Relaxed structures from a DFT study of the etch step CF4(g) → CF3 (near the surface, with no covalent bond to it) + F (on 1 Ti) (CF4 breaking its C-F bond) on bare TiC(100)

They can include metastable forms and reference structures, such as a clean host or a free molecule. Learned potentials proposed many of the starting structures, and made any amorphous part.

A slab (C53F4Ti52), relaxed in r2SCAN+rVV10 with the first 52 atoms held:
109
Lattice="11.0156 0 0 0 11.0156 0 0 0 25" pbc="T T F"
C 0 0 6
Ti 2.118 0.424 6
C 4.237 0.847 6
Ti 6.355 1.271 6
C 8.473 1.695 6
Ti 10.592 2.118 6
C 1.695 2.542 6
Ti 3.813 2.966 6
C 5.931 3.389 6
Ti 8.05 3.813 6
C 10.168 4.237 6
Ti 1.271 4.66 6
C 3.389 5.084 6
Ti 5.508 5.508 6
C 7.626 5.931 6
Ti 9.745 6.355 6
C 0.847 6.779 6
Ti 2.966 7.203 6
C 5.084 7.626 6
Ti 7.203 8.05 6
C 9.321 8.473 6
Ti 0.424 8.897 6
C 2.542 9.321 6
Ti 4.66 9.745 6
C 6.779 10.168 6
Ti 8.897 10.592 6
Ti 0 0 8.16
C 2.118 0.424 8.16
Ti 4.237 0.847 8.16
C 6.355 1.271 8.16
Ti 8.473 1.695 8.16
C 10.592 2.118 8.16
Ti 1.695 2.542 8.16
C 3.813 2.966 8.16
Ti 5.931 3.389 8.16
C 8.05 3.813 8.16
Ti 10.168 4.237 8.16
C 1.271 4.66 8.16
Ti 3.389 5.084 8.16
C 5.508 5.508 8.16
Ti 7.626 5.931 8.16
C 9.745 6.355 8.16
Ti 0.847 6.779 8.16
C 2.966 7.203 8.16
Ti 5.084 7.626 8.16
C 7.203 8.05 8.16
Ti 9.321 8.473 8.16
C 0.424 8.897 8.16
Ti 2.542 9.321 8.16
C 4.66 9.745 8.16
Ti 6.779 10.168 8.16
C 8.897 10.592 8.16
C 0.001 0 10.319
Ti 2.118 0.424 10.298
C 4.237 0.847 10.32
Ti 6.355 1.27 10.298
C 8.474 1.695 10.319
Ti 10.592 2.119 10.297
C 1.695 2.542 10.32
Ti 3.813 2.966 10.298
C 5.931 3.389 10.32
Ti 8.05 3.813 10.298
C 10.168 4.237 10.32
Ti 1.271 4.661 10.298
C 3.389 5.084 10.32
Ti 5.507 5.507 10.297
C 7.626 5.931 10.319
Ti 9.745 6.356 10.299
C 0.847 6.779 10.321
Ti 2.966 7.203 10.298
C 5.084 7.626 10.32
Ti 7.203 8.051 10.3
C 9.321 8.473 10.321
Ti 0.423 8.897 10.299
C 2.542 9.321 10.32
Ti 4.661 9.745 10.298
C 6.779 10.169 10.32
Ti 8.897 10.591 10.3
Ti 0 0.001 12.398
Ti 4.237 0.847 12.4
Ti 8.475 1.695 12.397
Ti 1.695 2.542 12.399
Ti 5.932 3.389 12.399
Ti 10.168 4.237 12.399
Ti 3.389 5.084 12.4
Ti 7.625 5.931 12.397
Ti 0.848 6.779 12.4
Ti 5.084 7.626 12.397
Ti 9.321 8.474 12.406
Ti 2.542 9.321 12.4
Ti 6.779 10.169 12.403
C 2.119 0.424 12.503
C 6.356 1.271 12.504
C 10.592 2.119 12.502
C 3.813 2.966 12.503
C 8.05 3.813 12.501
C 1.271 4.661 12.503
C 5.507 5.508 12.503
C 9.744 6.354 12.504
C 2.965 7.203 12.502
C 7.201 8.048 12.495
C 0.424 8.898 12.504
C 4.66 9.744 12.504
C 8.899 10.596 12.496
F 9.016 8.657 15.216
F 7.173 9.807 15.312
F 7.174 7.71 15.849
C 7.872 8.828 15.875
F 8.144 9.156 17.125

A slab (C53F4Ti52), relaxed in r2SCAN+rVV10 with the first 52 atoms held:
109
Lattice="11.0156 0 0 0 11.0156 0 0 0 25" pbc="T T F"
C 0 0 6
Ti 2.118 0.424 6
C 4.237 0.847 6
Ti 6.355 1.271 6
C 8.473 1.695 6
Ti 10.592 2.118 6
C 1.695 2.542 6
Ti 3.813 2.966 6
C 5.931 3.389 6
Ti 8.05 3.813 6
C 10.168 4.237 6
Ti 1.271 4.66 6
C 3.389 5.084 6
Ti 5.508 5.508 6
C 7.626 5.931 6
Ti 9.745 6.355 6
C 0.847 6.779 6
Ti 2.966 7.203 6
C 5.084 7.626 6
Ti 7.203 8.05 6
C 9.321 8.473 6
Ti 0.424 8.897 6
C 2.542 9.321 6
Ti 4.66 9.745 6
C 6.779 10.168 6
Ti 8.897 10.592 6
Ti 0 0 8.16
C 2.118 0.424 8.16
Ti 4.237 0.847 8.16
C 6.355 1.271 8.16
Ti 8.473 1.695 8.16
C 10.592 2.118 8.16
Ti 1.695 2.542 8.16
C 3.813 2.966 8.16
Ti 5.931 3.389 8.16
C 8.05 3.813 8.16
Ti 10.168 4.237 8.16
C 1.271 4.66 8.16
Ti 3.389 5.084 8.16
C 5.508 5.508 8.16
Ti 7.626 5.931 8.16
C 9.745 6.355 8.16
Ti 0.847 6.779 8.16
C 2.966 7.203 8.16
Ti 5.084 7.626 8.16
C 7.203 8.05 8.16
Ti 9.321 8.473 8.16
C 0.424 8.897 8.16
Ti 2.542 9.321 8.16
C 4.66 9.745 8.16
Ti 6.779 10.168 8.16
C 8.897 10.592 8.16
C 0 0 10.32
Ti 2.118 0.424 10.298
C 4.236 0.847 10.32
Ti 6.355 1.271 10.297
C 8.474 1.695 10.32
Ti 10.592 2.118 10.298
C 1.695 2.542 10.32
Ti 3.813 2.966 10.298
C 5.932 3.389 10.32
Ti 8.05 3.813 10.298
C 10.168 4.236 10.32
Ti 1.271 4.66 10.298
C 3.389 5.084 10.32
Ti 5.508 5.508 10.298
C 7.626 5.932 10.32
Ti 9.744 6.356 10.299
C 0.848 6.778 10.32
Ti 2.966 7.202 10.298
C 5.084 7.626 10.32
Ti 7.204 8.05 10.3
C 9.321 8.473 10.321
Ti 0.422 8.897 10.3
C 2.542 9.321 10.32
Ti 4.66 9.745 10.298
C 6.779 10.168 10.32
Ti 8.898 10.591 10.3
Ti 0.001 0.001 12.399
Ti 4.236 0.847 12.399
Ti 8.474 1.694 12.399
Ti 1.695 2.542 12.4
Ti 5.932 3.389 12.399
Ti 10.168 4.237 12.399
Ti 3.39 5.084 12.4
Ti 7.626 5.93 12.399
Ti 0.849 6.778 12.398
Ti 5.085 7.627 12.399
Ti 9.32 8.473 12.411
Ti 2.542 9.32 12.398
Ti 6.778 10.169 12.398
C 2.118 0.424 12.503
C 6.355 1.271 12.502
C 10.592 2.118 12.503
C 3.813 2.966 12.503
C 8.049 3.813 12.503
C 1.271 4.66 12.503
C 5.508 5.508 12.502
C 9.745 6.353 12.502
C 2.966 7.203 12.503
C 7.201 8.05 12.503
C 0.425 8.897 12.498
C 4.66 9.745 12.502
C 8.896 10.595 12.5
F 9.376 8.538 15.102
F 10.813 10.094 15.578
F 0.361 8.011 15.754
C 10.395 8.881 15.897
F 9.972 8.873 17.148

A slab (C53F4Ti52), relaxed in r2SCAN+rVV10 with the first 52 atoms held:
109
Lattice="11.0156 0 0 0 11.0156 0 0 0 25" pbc="T T F"
C 0 0 6
Ti 2.118 0.424 6
C 4.237 0.847 6
Ti 6.355 1.271 6
C 8.473 1.695 6
Ti 10.592 2.118 6
C 1.695 2.542 6
Ti 3.813 2.966 6
C 5.931 3.389 6
Ti 8.05 3.813 6
C 10.168 4.237 6
Ti 1.271 4.66 6
C 3.389 5.084 6
Ti 5.508 5.508 6
C 7.626 5.931 6
Ti 9.745 6.355 6
C 0.847 6.779 6
Ti 2.966 7.203 6
C 5.084 7.626 6
Ti 7.203 8.05 6
C 9.321 8.473 6
Ti 0.424 8.897 6
C 2.542 9.321 6
Ti 4.66 9.745 6
C 6.779 10.168 6
Ti 8.897 10.592 6
Ti 0 0 8.16
C 2.118 0.424 8.16
Ti 4.237 0.847 8.16
C 6.355 1.271 8.16
Ti 8.473 1.695 8.16
C 10.592 2.118 8.16
Ti 1.695 2.542 8.16
C 3.813 2.966 8.16
Ti 5.931 3.389 8.16
C 8.05 3.813 8.16
Ti 10.168 4.237 8.16
C 1.271 4.66 8.16
Ti 3.389 5.084 8.16
C 5.508 5.508 8.16
Ti 7.626 5.931 8.16
C 9.745 6.355 8.16
Ti 0.847 6.779 8.16
C 2.966 7.203 8.16
Ti 5.084 7.626 8.16
C 7.203 8.05 8.16
Ti 9.321 8.473 8.16
C 0.424 8.897 8.16
Ti 2.542 9.321 8.16
C 4.66 9.745 8.16
Ti 6.779 10.168 8.16
C 8.897 10.592 8.16
C 11.01 0.003 10.294
Ti 2.095 0.421 10.32
C 4.233 0.847 10.31
Ti 6.367 1.282 10.32
C 8.474 1.695 10.317
Ti 10.586 2.092 10.332
C 1.691 2.536 10.326
Ti 3.822 2.965 10.307
C 5.933 3.388 10.325
Ti 8.044 3.795 10.319
C 10.173 4.239 10.311
Ti 1.268 4.659 10.299
C 3.392 5.082 10.319
Ti 5.51 5.496 10.305
C 7.625 5.936 10.311
Ti 9.748 6.356 10.294
C 0.848 6.777 10.313
Ti 2.965 7.202 10.297
C 5.084 7.625 10.315
Ti 7.204 8.051 10.298
C 9.325 8.481 10.324
Ti 0.417 8.924 10.32
C 2.535 9.324 10.322
Ti 4.662 9.744 10.294
C 6.779 10.164 10.31
Ti 8.92 10.609 10.331
Ti 4.232 0.836 12.388
C 6.319 1.227 12.439
Ti 1.699 2.548 12.409
C 8.077 3.867 12.436
Ti 10.169 4.239 12.397
Ti 3.388 5.086 12.402
Ti 7.636 5.932 12.389
Ti 0.846 6.787 12.397
Ti 5.086 7.622 12.399
Ti 9.316 8.471 12.407
Ti 2.549 9.316 12.404
Ti 6.776 10.168 12.395
C 2.144 0.426 12.491
Ti 8.462 1.702 12.54
C 10.591 2.155 12.501
C 3.815 2.97 12.497
Ti 5.928 3.389 12.516
C 1.281 4.664 12.491
C 5.507 5.507 12.5
C 9.747 6.364 12.487
C 2.97 7.2 12.491
C 7.199 8.047 12.488
C 0.43 8.866 12.492
C 4.652 9.732 12.487
C 8.862 10.582 12.502
Ti 0.002 11.014 12.724
F 0 11.009 14.522
F 6.463 3.045 14.565
C 7.754 2.19 14.65
F 7.331 1.194 15.438
F 8.513 2.979 15.422
